DFT results

gaseous Co(iPr-amd), name: (N,N'-diisopropylacetamidinato)cobalt by ωB97X-D3(BJ) → shortest center-to-ligand Co-N distance 1.989 Å, longest center-to-ligand Co–N distance 2.041 Å, N–Co–N angle 67 °